Simulation summary

With SevenNet-l3i5 (machine-learned potential), we obtain for a two-dimensional crystal of TiSnS₂Se₂ (+3% equibiaxial in-plane strain) an elastic strain energy of 14.22 meV per atom and a mean in-plane stress (σxx + σyy)/2 (negative in compression) of 1.815 N/m.